With HSE, we obtain for interstitial H near the interface of GeO2 on Ge(001) (5.0 Å into the amorphous GeO2 from interface 1, bonded to 1 O at charge +1, bonded to 1 O at charge -1) (remark: one site in one model; its depth differs with its charge) a net spin moment, q = +1 of 0.00 μB, a shortest bond distance from the H atom, to a neighbouring O, charge state +1 of 0.984 Å and an IAO charge of the H atom, charge state +1 of 0.43 e.
With HSE, we obtain for O vacancy with added H near the amorphous HfO2/amorphous SiO2 interface (at a depth of 2.0 Å in amorphous HfO2 from interface 1) (remark: one site in one model; the passivant doesn't stay bonded at the defect) a net spin moment, q = +2 of 1 μB, a shortest bond distance from the H atom, to a neighbouring O, charge state +2 of 0.986 Å, an IAO charge of the H atom, charge state +2 of 0.30 e and a largest local magnetic moment by Hirshfeld analysis, on Hf, charge state +2 of 0.40 μB.
With r2SCAN+rVV10, we obtain for one He atom on free-standing graphene with a divacancy whose 4 rim atoms each carry one H (at the vdW adsorption minimum) a total magnetic moment of 0.00 μB.
Calculations on an As vacancy with added Cl near the interface of Al2O3 on As-terminated In0.5Ga0.5As(001) (1.1 Å into the In0.5Ga0.5As from interface 1, the upper As-terminated (001) face of In0.5Ga0.5As against Al2O3) with HSE (remark: one site in one model; its depth differs with its charge) yield a net spin moment, q = 0 of 0.00 μB, a shortest bond distance from the Cl atom, to a neighbouring Al, charge state 0 of 2.122 Å and an IAO charge of the Cl atom, charge state 0 of -0.29 e.
With HSE, we obtain for a Ga vacancy near the interface of Al2O3 on Ga-terminated GaAs(001) (6.1 Å into the GaAs from interface 1, the upper cation-terminated (001) face of GaAs against Al2O3, at a site bonded to 4 As) (remark: one site in one model; the defect moves or rebonds away from this site) a net spin moment, q = 0 of 1 μB, a shortest distance between As atoms on opposite sides of the vacancy, charge state 0 of 2.48 Å and a largest local magnetic moment by Hirshfeld analysis, on Ga, charge state 0 of 0.34 μB.
Calculations on a single He atom interacting with a perfect free-standing monolayer of 1H-MoTe2 (at the in-pore minimum) with RPBE-D3(0) on r2SCAN+rVV10 geometries yield a total magnetic moment of 0.00 μB, a magnitude of the largest atomic moment opposing the main one, in its PAW sphere of 0.72 μB and a largest absolute atomic moment inside the PAW augmentation sphere of 0.72 μB.
Calculations on an Al vacancy near the interface of Si3N4 on polar Al0.25Ga0.75N surfaces (5.8 Å deep in Al0.25Ga0.75N, measured from interface 1 (metal-polar (0001) face of Al0.25Ga0.75N against Si3N4), 4 N neighbours) with HSE (remark: one site in one model; the defect moves or rebonds away from this site) yield a net spin moment, q = +4 of 1 μB, a shortest distance between N atoms on opposite sides of the vacancy, charge state +4 of 1.26 Å and a largest local magnetic moment by Hirshfeld analysis, on N, charge state +4 of 0.74 μB.
Calculations on interstitial oxygen close to the interface of a HfO2/SiO2 bilayer on (001)-oriented Si0.5Ge0.5 biaxially strained to the Si lattice constant (interface 1 (upper Si0.5Ge0.5(001) against SiO2) + 0.8 Å into a-SiO2, 2 Si bonds at charge 0, 2 Si bonds at charge -2) with HSE (remark: one site in one model; its rebonding leaves an atom further out short of a bond) yield a net spin moment, q = -1 of 1 μB, a shortest bond distance from the O atom, to a neighbouring Si, charge state -1 of 1.652 Å, an IAO charge of the O atom, charge state -1 of -0.93 e and a largest local magnetic moment by Hirshfeld analysis, on Ge, charge state -1 of 0.24 μB.